formula  symmetry  case  functional  remark  result  experiment
HfSnS4  P3m1  +3% uniaxial strain along [1-100]  HSE06+D3  -  lowest Γ-point phonon frequency excluding acoustic modes (imaginary reported as negative) 17.19 1/cm  -
Ti4CuC2Sb  P-6m2  -  PET-OMat-S (machine-learned potential)  without LO-TO splitting  highest phonon wavenumber at q = 0 (without LO–TO splitting) 595 1/cm  -
L12 NiAu3  Pm-3m  -  MACE-MPA-0 (machine-learned potential)  without LO-TO splitting  highest phonon wavenumber at q = 0 (without LO–TO splitting) 151 1/cm  -
Ga5P2Sb3  I-4m2  -  PBEsol  -  K0 62 GPa  -
Ga3AlAs4  P-43m  on the lattice of Ga3AlP4  CAM-B3LYP  -  calculated VBM–CBM gap 4.49 eV  Ga0.75Al0.25As (alloy, F-43m): band gap = 1.81 eV (film, 300 K, direct, reflectivity)
Pb2GeSe2Te  P3m1  -  MACE-MPA-0 (machine-learned potential)  without LO-TO splitting  highest phonon wavenumber at q = 0 (without LO–TO splitting) 176 1/cm  -
Sr4Mn4SnGe3  I4mm  -  r2SCAN  not the ground state  net magnetic moment μ 1.49 μ_B/atom  -
BaZn2AgSi  I4mm  on the lattice of BaMg2AgSi  PBEsol  -  ρ0 × λ (∥ c) 18.48 10⁻¹⁶ Ω m²  -
Mg2SiO4  I-42d  -  AM05  -  calculated VBM–CBM gap 4.66 eV  Mg2SiO4 (forsterite, Pnma): optical gap = 7.5 eV (single crystal, onset of absorption, possibly excitonic, band gap may be higher, optical transmission)
CrNb  Pm-3m  -  MS2  -  V/N 14.6 Å³ per atom  -
Cs2Na2Mg4SbAs3  I4mm  -3.6% biaxial strain in the (001) plane  r2SCAN  -  strain-induced change in total energy 15.96 meV per atom; ⟨σ∥⟩ (tension positive) -2.454 GPa  -
KBeSb  P63/mmc  -  HSE06  -  calculated minimum direct energy gap 1.800 eV  -